Simulation summary

Ga/Lu co-doped rocksalt AlN with 8.33% Ga and 8.33% Lu on the cation sites (stress-free, one quasi-random Al40Ga4Lu4N48 cell) was studied in r2SCAN+rVV10, where its effective coordination number (ECN) of Al equals 5.9, its average bond distance of Al to its bonded neighbors equals 2.041 Å, its effective coordination number (ECN) of Lu equals 6.0, its average bond distance of Lu to its bonded neighbors equals 2.198 Å, its effective coordination number (ECN) of Ga equals 5.8 and its average bond distance of Ga to its bonded neighbors equals 2.080 Å.